Computed values

Ga2AgAsSe2 (F222, orthorhombic) | PET-OMat-S (machine-learned potential) | cell volume per atom: 25.2 Å3/atom
AlNiCeSi3 (Cmcm, orthorhombic) | GGA-PBEsol | cell volume per atom: 15.9 Å3/atom